Calculated properties

ordered K0.5Na0.5CdF3 [No. 26] by r2SCAN => formation energy -2.67 eV/atom
KSrPSe4 [No. 11] by r2SCAN+rVV10 => formation energy -1.17 eV/atom